Computed values

| Formula | Symmetry | Theory | Electrons per atom (filled shells, C 2p) | Band centre from the valence band top (filled shells, C 2p) [eV] | Electrons per atom (filled shells, H 1s) | Band centre from the valence band top (filled shells, H 1s) [eV] | Electrons per atom (filled shells, N 2p) | Band centre from the valence band top (filled shells, N 2p) [eV] |
|---|---|---|---|---|---|---|---|---|
| C8H17BrN2 | No. 4 | r2SCAN+rVV10 | 3.0 | -5.43 | 0.7 | -5.55 | 3.2 | -5.60 |